Simulation summary

According to r2SCAN, HfWRu [Cmmm] has a ρ_calc of 15.53 g/cm3, a formation energy ΔEcp relative to the most competing phases of 21 meV atom⁻¹, a cohesive energy per atom of 7.43 eV/atom and an electronic density of states at the Fermi level N(EF) of 0.26 per eV per atom. According to r2SCAN, Ti2Co3RhIn2 [P4/nmm] has a ρ_calc of 8.72 g/cm3, a formation energy ΔEcp relative to the most competing phases of 4 meV atom⁻¹, a cohesive energy per atom of 4.62 eV/atom and an electronic density of states at the Fermi level N(EF) of 0.29 per eV per atom. According to r2SCAN, LiAg₂F₆ [C2/c] has a ρ_calc of 4.85 g/cm3, a formation energy ΔEcp relative to the most competing phases of 45 meV atom⁻¹ and a cohesive energy per atom of 3.06 eV/atom. At the r2SCAN level, Cu₄MgSc₄Ti₂S₁₂ [R3̄m] shows a ρ_calc of 3.70 g/cm3, a formation energy ΔEcp relative to the most competing phases of 92 meV atom⁻¹, a cohesive energy per atom of 4.87 eV/atom and an electronic density of states at the Fermi level N(EF) of 0.28 per eV per atom.